Simulation summary

Q: What does PBE give for trigonal AlGaNAs (P3m1)?
A: The enthalpy of formation is -0.27 eV atom⁻¹.

Task: estimate the PBEsol result for TiNbN2 (P4/mmm).
Answer: enthalpy of formation -1.59 eV atom⁻¹

Q: What does PBE give for orthorhombic Zn₂Cd₂Se₃Te (Pmm2)?
A: The enthalpy of formation is -0.59 eV atom⁻¹.

Q: What does r2SCAN give for SnGe3S2Se2 (Pm) (remark: doubtful: it includes the strain energy of another functional's geometry)?
A: The enthalpy of formation is -0.28 eV atom⁻¹.

Q: What does PBE give for hexagonal Hf₁₀V₃Ge (P6₃/mmc)?
A: The enthalpy of formation is -0.05 eV atom⁻¹.

Q: What does PBEsol give for tetragonal YScAuGa (P4̄2m)?
A: The enthalpy of formation is -0.71 eV atom⁻¹.

Experiment gives ZnSe (F-43m) a formation enthalpy of -170.3 kJ/mol.
Task: estimate the r2SCAN+rVV10 result for 4H-zinc selenide (P6₃mc) (remark: doubtful: it includes the strain energy of another functional's geometry).
Answer: enthalpy of formation -0.82 eV atom⁻¹

Q: What does PET-OMat-S (machine-learned potential) give for V2SnPbH2 (Pmm2)?
A: The enthalpy of formation is 0.14 eV atom⁻¹.

Q: What does PET-OMat-S (machine-learned potential) give for tetragonal Mn₂PtNi₉ (P4/mmm)?
A: The enthalpy of formation is -0.10 eV atom⁻¹.

Q: What does RPBE give for orthorhombic NbW₂Si₆ (C222) (remark: doubtful: it includes the strain energy of another functional's geometry)?
A: The enthalpy of formation is -0.33 eV atom⁻¹.

Q: What does r2SCAN give for tetragonal Re₂AgGa (P4/mmm)?
A: The enthalpy of formation is 0.67 eV atom⁻¹.

Q: What does r2SCAN give for orthorhombic TiSiGe (F222)?
A: The enthalpy of formation is -0.43 eV atom⁻¹.